| Formula | Symmetry | Case | Method | Remark | Result |
|---|---|---|---|---|---|
| WAlS4 | #65 | - | WC | - | calculated electronic band gap 0.0 eV |
| Fr2Cs3NaH6 | #8 | - | r2SCAN meta-GGA | - | minimum optical phonon frequency ω_min at the Γ point (imaginary modes negative) -117.9 cm^-1; ⟨ε_∞⟩ 3.081; directionally averaged long-wavelength refractive index 1.755 |
| Pb2BiNbO6 | #12 | - | HLE17 | - | reciprocal of the direction-averaged inverse hole effective mass 0.567 m₀ |
| Sr3SnO4 | Amm2 | - | r2SCAN meta-GGA | - | m_e* 1.23 m₀ |
| Na5Li3S4 | #6 | - | DFT (PBEsol) | - | frequency of the highest optical mode at Γ in the computed cell 435.5 cm^-1 |
| GaAlN2 | #129 | biaxially strained by +1.6% in the (001) plane, cell otherwise fixed | revTPSS | - | calculated E_g (direct) 2.005 eV |
| In3AlP4 | #121 | -0.8% (100) biaxial strain | PET-OMAD-S (machine-learned potential) | - | volume 24 Å3/atom |
| TiZr2N | #71 | at the lattice parameters of HfZr2N | HSE06 hybrid DFT | - | minimum optical phonon frequency ω_min at the Γ point (imaginary modes negative) 151.3 cm^-1 |
| Zr8LiPdAg2 | #139 | - | PET-OMat-S (machine-learned potential) | - | heat of formation -0.2 eV atom⁻¹ |
| Pt3In2Cu | P-3m1 | - | PET-OMAD-S (machine-learned potential) | - | minimum optical phonon frequency ω_min at the Γ point (imaginary modes negative) 47.50 cm^-1 |
| VCuAl2 | #123 | - | HSE06 hybrid DFT | - | elastic stiffness coefficient c13 91.44 GPa; elastic stiffness coefficient c33 236.8 GPa; elastic stiffness coefficient c44 94.99 GPa; Hill-averaged Poisson ratio 0.232; longitudinal wave velocity of the polycrystalline aggregate 7.140 km/s; aggregate shear-wave velocity V_S 4.217 km/s |
| HfPd2Al | #194 | - | DFT (PBEsol) | - | density of states N(E) averaged over approximately E_F ± 0.2 eV 0.553 states/eV per atom; Hill shear modulus 60.07 GPa; E_VRH 161.1 GPa; elastic stiffness coefficient c11 257.7 GPa; elastic stiffness coefficient c12 133.4 GPa; elastic stiffness coefficient c13 113.8 GPa |
| La2RhSe | #123 | - | DFT (PBEsol) | - | incompressibility 74 GPa |
| Cd2Pt3Si | #166 | - | r2SCAN meta-GGA | without LO-TO splitting | highest-frequency Γ mode without LO–TO splitting 328 cm^-1 |
| blue gold (AuIn2) | - | uniaxial strain ε = +0.8% along [111] | DFT-LDA | - | density of states N(E) averaged over approximately E_F ± 0.2 eV 0.342 states/eV per atom; mean Fermi speed 11.59 10⁵ m/s |
| CoSi | #71 | [010]–[001] shear strain: +3.38% | MACE-MPA-0 (machine-learned potential) | - | E_strain 4.755 meV per atom; shear stress σ_s 4.021 GPa |